Calculated properties

Task: estimate the HSE06 on r2SCAN geometries result for an O atom (bonded to 1 In, 1 Ga and 1 Zn; to 1 In, 1 Ga and 2 Zn without the defect; 2.69 Å from the defect) at interstitial H (charge +1; as a hydroxyl; nearest metals Ga at 2.4 Å, In at 2.7 Å, Zn at 2.9 Å, In at 2.9 Å and Zn at 3.2 Å) in amorphous InGaZnO4 of low density (4.75 g/cm³) (remark: such values missed their lab check; a learned potential made the glass).
Answer: quadrupole coupling C_Q of ¹⁷O -3.90 MHz